| crystal | system | theory | Sn–Ga distance to the 4 nearest Ga neighbors [Å] | k_stretch(Sn–Ga) for the 4 nearest Ga atoms [eV/Å²] |
|---|---|---|---|---|
| ZB GaAs | Sn_As center, net charge -1 e | PBEsol | 2.53 | 7.8 |